Calculated properties

We ran r2SCAN+rVV10 on a surface Ta atom (bonded to 4 N, and to O of the adsorbate; 0.1 Å below the adsorbate-free surface's top heavy atom) beside adsorbed atomic O on adsorbate-free cubic-phase TaN(100) with structural distortion (0.65 nm⁻² coverage) (remark: the thin slab distorts; the surface is metastable, as it has a lower form; a lower magnetic state wasn't used; a bond of the surface opens) and found that its min. Ta-N bond distance is 1.96 Å, its maximum bond distance r_max(Ta–N) is 2.74 Å and its Ta–O bond length to the adsorbate is 1.94 Å.